Simulation summary

At the DFT (r2SCAN) level, a Ru dopant on a Ta site (Ru_Ta) in TaSi2 (tantalum disilicide) (space group No. 151) (1 in 9) shows a unit-cell edge length a of 4.739 Å, a unit cell dimension c of 6.558 Å, a mean dopant–neighbour distance over the 10 closest atoms of 2.670 Å and a volume change per atom of -1.428 %. At the hybrid DFT (HSE06) level, a neutral P vacancy (site 1 of 2) in In3PAsSb (space group P-4m2) (24-atom cell) (remark: doubtful) shows a total spin magnetic moment of the cell of 0.000 Bohr magnetons and a largest local spin magnetic moment μ_spin of 0.000 Bohr magnetons. According to DFT (r2SCAN), the iron cobalt silicide Fe5Co4Si3 (space group No. 44) has a compression modulus of 241 GPa. At the sX-LDA level, a (11-20) film of RbBS2 (about 8 Å thick, with Na for the outermost Rb) shows an ionization potential (IP) of 5.6 eV. According to r²SCAN+rVV10, V6Mo5In intermetallic (space group No. 71) has a near-Fermi-level density of states (DOS, window half-width ≈ 0.4 eV) of 0.760 states/eV per atom. At the DFT (r2SCAN) level, a neutral In-on-As antisite (site 3 of 5) in In7AlAs5Sb3 (space group Pm) (32-atom cell, from the pure elements) shows an E_form of 2.0 eV. At the TM level, neutral Li at an interstitial site (Li_i) in Br3Hg2Te (space group No. 14) (24-atom cell, from the pure elements) (remark: doubtful: it includes the strain energy of another functional's geometry) shows an E_form of -1.5 eV. According to hybrid DFT (HSE06), the (001) facet of cesium gallium selenide CsGaSe2 (space group No. 15) (11.3 Å film) has an electron affinity χ of 2.4 eV. At the DFT-PBEsol level, the (110) facet of MgSO4 (anhydrous magnesium sulfate) (space group No. 141) (11.6 Å film) shows a theoretical energy band gap of 5.2 eV. According to AM05, the neutral Hf vacancy (V_Hf) (site 2 of 2) in hafnium zirconium nitride Hf3ZrN4 (space group No. 187) (32-atom cell) has a near-Fermi-level density of states (DOS, window half-width ≈ 0.4 eV) of 0.254 states/eV per atom. According to DFT-PBEsol, a Mo dopant on an Ag site (Mo_Ag) in AgC2N3 (silver(I) dicyanamide) (space group No. 62) (1 in 8) (remark: doubtful: the cell isn't fully relaxed) has a total spin magnetic moment of the cell of 5 Bohr magnetons and a largest local spin magnetic moment μ_spin of 2.171 Bohr magnetons. In the lab, undoped Cu2CdSnSe4 (tetragonal, I-42m) shows a band gap of 0.96 eV. At the hybrid DFT (HSE06) level, an As dopant on a Cu site (As_Cu) in stannite-type copper cadmium tin selenide (25% As) shows a theoretical largest energy gap near the Fermi level of 0.649 eV and a theoretical occupied-unoccupied gap of 0.649 eV. According to DFT (LDA), the palladium platinum selenide PdPtSe4 (space group No. 14) has a near-Fermi-level density of states (DOS, window half-width ≈ 0.4 eV) of 0.580 states/eV per atom. At the DFT-PBEsol level, the (101) facet of RuCo4Al5 intermetallic (space group No. 123) (11.2 Å film) shows a surface energy of 3.0 J/m². According to DFT (r2SCAN), SrHfB2C2 (space group P-3m1) has a ΔEf of -0.2 eV/atom. At the DFT (r2SCAN) level, a Mg dopant on an Au site (Mg_Au) in barium gold zinc arsenide Ba3Au2Zn2As4 (space group No. 164) (1 in 6) shows a unit-cell edge length a of 4.491 Å, a unit cell dimension c of 16.68 Å, a mean dopant–neighbour distance over the 3 closest atoms of 2.562 Å and a volume change per atom of 0.638 %.